Calculations on SrPuCl6 (R-3) with r2SCAN+U yield a valence band edge splitting ΔE_v between spin channels of 0.37 eV and an opposite-spin conduction band edge above the CBM of 1.07 eV.
Calculations on orthorhombic K₂Mn₃(SO₄)₃(OH)₂·2H₂O (Cmc2₁) with r2SCAN+U yield a valence band edge splitting ΔE_v between spin channels of 0.05 eV and an opposite-spin conduction band edge above the CBM of 0.12 eV.
With r2SCAN+U, we obtain for Sr11LaFe6Mo6O36 (P1) a valence band edge splitting ΔE_v between spin channels of 0.06 eV and an opposite-spin conduction band edge above the CBM of 0.54 eV.
With r2SCAN meta-GGA, we obtain for Ce3Si6N11 (P4bm) a valence band edge splitting ΔE_v between spin channels of 1.97 eV and an opposite-spin conduction band edge above the CBM of 0.60 eV.
With r2SCAN+U, we obtain for monoclinic yttrium chromium tin oxide (YCrSnO₆) (Cc) a valence band edge splitting ΔE_v between spin channels of 0.40 eV and an opposite-spin conduction band edge above the CBM of 1.28 eV.
With r2SCAN+U, we obtain for monoclinic aluminum chromium oxide (Al₂CrO₅) (C2/c) a valence band edge splitting ΔE_v between spin channels of 0.65 eV and an opposite-spin conduction band edge above the CBM of 1.79 eV.
Calculations on rhombohedral cesium potassium molybdenum fluoride (CsK₂Mo₃F₁₂) (R3̄m) with r2SCAN+U yield a valence band edge splitting ΔE_v between spin channels of 0.23 eV and an opposite-spin conduction band edge above the CBM of 0.12 eV.
With r2SCAN+U, we obtain for LiCr(PO4)(OH) (P-1) a valence band edge splitting ΔE_v between spin channels of 0.98 eV and an opposite-spin conduction band edge above the CBM of 0.76 eV.